Calculated properties

Within PBE, trigonal Cd2HgS2Se [#156] (at 0.5 GPa) is found to have a lattice parameter a of 4.262 Å, a unit-cell parameter c of 20.87 Å, a density of 5.751 g cm⁻³, an average nearest-neighbor distance ⟨d_NN⟩ of 2.598 Å, a min. Se–1NN distance of 2.645 Å and a longest Se bond length in the first coordination shell of 2.682 Å. tetragonal calcium thallium silicide (CaTl2Si2) [#99] (+0.5% biaxial strain in the (110) plane) was studied in PBEsol, where its lattice parameter a equals 4.489 Å, its unit-cell parameter c equals 7.129 Å, its density equals 5.837 g cm⁻³, its average nearest-neighbor distance ⟨d_NN⟩ equals 2.836 Å, its min. Si–1NN distance equals 2.747 Å and its longest Si bond length in the first coordination shell equals 3.249 Å. Within PBE, rhombohedral Ni3SO6 [#146] (+0.75% biaxial strain in the (0001) plane) (remark: not the ground state) is found to have a lattice parameter a of 4.988 Å, a unit-cell parameter c of 13.39 Å, a density of 5.250 g cm⁻³, an average nearest-neighbor distance ⟨d_NN⟩ of 1.811 Å, a min. S–1NN distance of 1.637 Å and a longest S bond length in the first coordination shell of 1.855 Å. Within PBE+D3(BJ), AuO2 [Cmcm] is found to have a lattice parameter a of 3.044 Å, a b of 10.72 Å, a unit-cell parameter c of 5.113 Å, a density of 9.114 g cm⁻³, an average nearest-neighbor distance ⟨d_NN⟩ of 1.991 Å and a shortest Au–X distance (X any atom) of 1.989 Å.